DFT results

B3LYP predicts that neutral Baᵢ in BaIrAlO₆ (P312, trigonal) (periodic cell with 54 atoms) has a net spin moment of the cell of 10 μB and a largest spin moment on one atom of 0.690 μB. DFT-PBEsol gives a neutral Cl vacancy in ReOCl4 (I4) (30-atom cell) a net spin moment of the cell of 6 μB and a largest spin moment on one atom of 1.297 μB. DFT-HSE06 predicts that a neutral As vacancy (site 2 of 5) in Al6As5Sb (P3m1) (48-atom cell) (remark: doubtful) has a net spin moment of the cell of 0.500 μB and a largest spin moment on one atom of 0.038 μB. r2SCAN-L gives Cu_Co in Ru₅Co (P3̄m1, trigonal) (25% Cu substitution) (remark: doubtful) a net spin moment of the cell of 4.019 μB. AM05 predicts that neutral V_K (next to 4 F and 2 H) in K₃H₂F (I4/mmm, tetragonal) (periodic cell with 30 atoms) has a net spin moment of the cell of 1 μB and a largest spin moment on one atom of 0.135 μB. r2SCAN+D3(BJ) predicts that Ca substituting for Sn (site 2 of 2) in SnS2 (R-3m) (1 in 12) has a net spin moment of the cell of 2 μB. DFT-r2SCAN predicts that neutral V_Ti (site 1 of 3) in rubidium hexatitanate (C2/m, monoclinic) (periodic cell with 42 atoms) has a net spin moment of the cell of 2 μB and a largest spin moment on one atom of 0.680 μB. DFT-PBEsol gives neutral V_Al in KAlSiO₄ (I4̄, tetragonal) (periodic cell with 28 atoms) a net spin moment of the cell of 3 μB and a largest spin moment on one atom of 0.464 μB. rVV10 predicts that a neutral Pb vacancy (4-fold site) in PbZnS2 (P3m1) (32-atom cell) (remark: doubtful) has a net spin moment of the cell of 0.444 μB and a largest spin moment on one atom of 0.131 μB. PBEsol+SOC predicts that neutral Oᵢ in Ag₅InF₈ (I4̄, tetragonal) (periodic cell with 28 atoms) has a net spin moment of the cell of 2.028 μB, a largest spin moment on one atom of 0.659 μB and a largest orbital moment on one atom, in size of 0.065 μB. AM05 predicts that a neutral F vacancy (next to 2 Li and 1 Mn) in Li2MnF5 (C2/c) (32-atom cell) has a net spin moment of the cell of 1 μB and a largest spin moment on one atom of 4.494 μB. DFT-PBEsol gives Zn_Rh in ZrRhPdNi (Pmmm, orthorhombic) (1 out of 8) (remark: doubtful) a net spin moment of the cell of 0.000 μB. DFT-PBEsol gives N substituting for O in Ba2RuFeO6 (Fm-3m) (1 in 24) (remark: not the ground state; doubtful: the cells may be in different spin or electronic states, so their differences needn't come from the stated change) a net spin moment of the cell of 21.67 μB. BLYP predicts that Pb_La in hexagonal lanthanum(III) oxide (1 out of 18) has a net spin moment of the cell of 1 μB and a largest spin moment on one atom of 0.151 μB. vdW-DF gives N_O (site 4 of 4) in squaric acid (C₂HO₂) (1 out of 16) a net spin moment of the cell of 0.984 μB and a largest spin moment on one atom of 0.330 μB. DFT-r2SCAN gives Fe_Cu in tetragonal copper cadmium germanium selenide (1 out of 8) a net spin moment of the cell of 3.074 μB and a largest spin moment on one atom of 2.961 μB. TM predicts that Ta substituting for Mo in K3MoO3F3 (R3) (25% Ta) has a net spin moment of the cell of 0.999 μB and a largest spin moment on one atom of 0.287 μB. DFT-r2SCAN predicts that Li substituting for Hg in Rb2HgO2 (I4/mmm) (1 in 9) has a net spin moment of the cell of 1 μB and a largest spin moment on one atom of 0.396 μB. DFT-HSE06 gives a neutral Al vacancy (next to 1 Ag, 2 Al, 3 Cu and 6 Ti) in Ti4AgCu3Al4 (Amm2) (36-atom cell) (remark: doubtful) a net spin moment of the cell of 18.08 μB. DFT-PBEsol predicts that neutral V_Al (site 1 of 3) in In₂GaAl₃P₆ (Pm, monoclinic) (periodic cell with 24 atoms) (remark: doubtful) has a net spin moment of the cell of 0.084 μB and a largest spin moment on one atom of 0.026 μB. N12 predicts that Sb_Hf (4-fold site) in HfZrS₃Te (P2/m, monoclinic) (1 out of 4) (remark: doubtful) has a net spin moment of the cell of 0.075 μB and a largest spin moment on one atom of 0.008 μB. DFT-HSE06 predicts that Cl_S in a sheet of Mg₂Ga₂S₂Se₃ (12.5% Cl substitution) (remark: doubtful) has a net spin moment of the cell of 0.045 μB and a largest spin moment on one atom of 0.021 μB. r2SCAN+D3(BJ)-ATM predicts that Sn substituting for I (site 2 of 2) in a sheet of LiInI4O12 (1 in 8) has a net spin moment of the cell of 1 μB and a largest spin moment on one atom of 0.803 μB. DFT (LDA) predicts that Ge_N (4-fold site) in N₂H₃I₃ (P2₁/m, monoclinic) (1 out of 8) (remark: doubtful) has a net spin moment of the cell of 0.259 μB and a largest spin moment on one atom of 0.020 μB. DFT-PBEsol gives Au_Mg in NaMgIrH₆ (F4̄3m, cubic) (1 out of 4) a net spin moment of the cell of 1 μB and a largest spin moment on one atom of 0.271 μB. HSE06+D3(BJ) predicts that Se substituting for Br in VBr2I (Cmcm) (1 in 16) has a net spin moment of the cell of 15 μB and a largest spin moment on one atom of 1.935 μB. r2SCAN+rVV10 predicts that Pb_In (next to 1 As and 3 P) in In₂Ga₄PAs₅ (P3m1, trigonal) (12.5% Pb substitution) (remark: doubtful: the moment doesn't fit the electron count, so bands are partly filled on this k-mesh) has a net spin moment of the cell of 0.556 μB and a largest spin moment on one atom of 0.079 μB. r2SCAN+D3(BJ) gives I substituting for Se in Ba2Zn2O2SeTe (P3m1) (1 in 4) (remark: doubtful: the moment doesn't fit the electron count, so bands are partly filled on this k-mesh) a net spin moment of the cell of 0.778 μB and a largest spin moment on one atom of 0.052 μB. DFT-PBEsol gives Te_V in lutetium orthovanadate (C2/c, monoclinic) (1 out of 4) a net spin moment of the cell of 1 μB and a largest spin moment on one atom of 0.186 μB. DFT-r2SCAN gives Pb substituting for B in h-BN (P63/mmc) (1 in 24) a net spin moment of the cell of 1 μB and a largest spin moment on one atom of 0.170 μB. DFT-PBEsol gives vanadium at the tantalum position in a sheet of tantalum ditelluride (1 out of 12) (remark: doubtful: the moment doesn't fit the electron count, so bands are partly filled on this k-mesh) a net spin moment of the cell of 3.22 μB and a largest spin moment on one atom of 1.447 μB. rVV10 predicts that Re_In (site 1 of 2) in ε-indium monoselenide (25% Re substitution) (remark: doubtful) has a net spin moment of the cell of 0.272 μB and a largest spin moment on one atom of 0.191 μB.